First-principles data

Crystal; Space group; Theory; Result
monoclinic ordered Cd₀.₅Zn₀.₅Te₀.₇₅Se₀.₂₅; C2, No. 5; r2SCAN+rVV10; 46 component of the elastic stiffness tensor in Voigt notation -0.1 GPa
HgBeO2; I-42d; r2SCAN; "E_hull 148 meV/atom; cohesive energy Ec 4.03 eV atom⁻¹; calculated density 9.28 g cm⁻³; formation enthalpy with spin-orbit coupling -1.541 eV atom⁻¹"